First-principles data

GGA-PBEsol gives Sc$_2$InN$_3$ (space group P-3m1) ((10-10) in-plane biaxial strain of +2%) a lowest optical phonon frequency at Γ (imaginary shown as negative) of 68.25 cm^-1, an average ε$_∞$ of 9.844 and an orientationally averaged refractive index in the long-wavelength limit of 3.138.

MACE-MPA-0 (machine-learned potential) gives BaSc$_2$NbO$_6$ (space group R32) a lowest optical phonon frequency at Γ (imaginary shown as negative) of -252.4 cm^-1.